Computed values

formula & space group & system & functional & remark & threshold defect concentration (lowering the lattice thermal conductivity at 300 K by 10%) [cm⁻³] & threshold defect concentration (lowering the lattice thermal conductivity at 300 K by 50%) [cm⁻³] \\
\hline
C & Fd-3m & N on C's site, charge -1, no free-carrier scattering & r²SCAN + T-matrix and Boltzmann transport & this method missed its lab check on dopants that give free carriers & 3.4e+18 & 5.3e+19 \\
4H-SiC & - & substitutional lead on the carbon site, 4H phase, neutral defects on hexagonal C sites, average over crystal directions & r²SCAN + T-matrix and Boltzmann transport & this method missed its lab check & 1.5e+18 & 2.8e+19 \\
ZnInGaO4 & R3m & vacancy on O's site, ordered model, (1 Ga + 3 Zn)-coordinated O site, charge +2, no free-carrier scattering, averaged over directions & PBEsol (partly with r²SCAN force constants) + T-matrix and Boltzmann transport & the same calculation in r2SCAN missed its lab check on dopants that give free carriers; the defect's scattering is probably a little low; the real, disordered material conducts heat much less well; a lower structure may have been missed; this charge state may not be the stable one & 2.3e+19 & 5.1e+20 \\
zincblende InP & F$\bar{4}$3m, cubic & substitutional gold on the indium site, q = -2, without phonon-carrier scattering & r²SCAN + T-matrix and Boltzmann transport & this method missed its lab check on dopants that give free carriers; the defect's scattering is probably a little low & 1.1e+18 & 3.3e+19 \\